First-principles data

IrSI [Pnma] by HSE → computed smallest direct band-gap energy Eg,dir 1.82 eV
H2SiO [P-4] by r2SCAN+D4 → computed smallest direct band-gap energy Eg,dir 5.91 eV
AlP [Aem2, No. 39] by r2SCANh → computed smallest direct band-gap energy Eg,dir 3.29 eV, mass per unit volume 2.22 g cm⁻³; vs measured: AlP (F-43m): smallest direct gap 3.55 eV (300 K); AlP (cubic, F-43m): density 2.4 g/cm³ (300 K)
Be5Cl4F6 [P-4, No. 81] by HSE → computed smallest direct band-gap energy Eg,dir 7.88 eV
cubic double perovskite Cs2AgSbI6, nonmagnetic calculation by r²SCAN → computed smallest direct band-gap energy Eg,dir 1.66 eV
Ba2BN2Br [R-3m, No. 166] by HSE → computed smallest direct band-gap energy Eg,dir 3.99 eV
Sr3Rh2Si3O12 [Ia-3d, No. 230] by r²SCAN → computed smallest direct band-gap energy Eg,dir 2.13 eV
LiIO4 [Cmmm] by r²SCAN → computed smallest direct band-gap energy Eg,dir 1.10 eV
Ba2AuScO4 [P4/mmm] by HSE → computed smallest direct band-gap energy Eg,dir 3.10 eV
KTlO2 [R-3m] by r2SCAN+rVV10 → computed smallest direct band-gap energy Eg,dir 1.43 eV
Cs2Sn3Se7 [C2, No. 5] by HSE → computed smallest direct band-gap energy Eg,dir 1.71 eV
Rb2PdSe3S3 [Pm, No. 6] by HSE → computed smallest direct band-gap energy Eg,dir 1.88 eV
Sr2PdO3 [Immm, No. 71] by HSE → computed smallest direct band-gap energy Eg,dir 2.36 eV, mass per unit volume 6.08 g cm⁻³; vs measured: density 6.06 g/cm³ (X-ray density, X-ray powder diffraction)
OsTeS [P213, No. 198] by HSE → computed smallest direct band-gap energy Eg,dir 0.95 eV
YCuSe2 [P3m1, No. 156] by r2SCANh → computed smallest direct band-gap energy Eg,dir 2.49 eV, mass per unit volume 5.56 g cm⁻³, E_hull (compound itself excluded from the hull) 9 meV/atom; vs measured: YCuSe2 (trigonal, P-3): density 5.57 g/cm³ (X-ray)
Cs3Ru2Cl9 [P63/mmc, No. 194] by r2SCAN+rVV10 → computed smallest direct band-gap energy Eg,dir 0.70 eV